Computed values

Crystal  Symmetry  Functional  Nearest neighbours (Ca–Pd) [Å]
Ca3Pd  Cmcm  r²SCAN  2.94